Computed values

## quartz (silicon(IV) oxide) in P3_221, F replacing O adjacent to Hf replacing Si, spin magnetic moments of 1 and 0 μB in charge states 0 and -1, respectively, metastable in charge state -1
HSE results
remark: it has rearranged away from the named sites; one charge is never the lowest (negative U); one vibration describes it poorly; such values missed their lab check
Huang–Rhys factor S for relaxation in charge state 0 from the geometry of charge state -1: 59
1D effective phonon energy ħΩ, charge 0, 0/-1 CCD: 26 meV
Huang–Rhys factor S for relaxation in charge state -1 from the geometry of charge state 0: 66
1D effective phonon energy ħΩ, charge -1, 0/-1 CCD: 27 meV
PL FWHM (0 K, electron capture, initial charge 0): 0.67 eV
emission linewidth at 0 K for hole capture by the -1 charge state: 0.62 eV

## cubic Y2O3 in Ia-3, Ge on Y's site, on the Y site with 6 O neighbours at a mean 2.28 Å, net spin 0 μB at charge -1 and 1 μB at charge -2, in a metastable form at charge -1
r²SCAN results
remark: one vibration describes it poorly; from an extrapolated curve; such values missed their lab check
Huang–Rhys factor S for relaxation in charge state -2 from the geometry of charge state -1: 66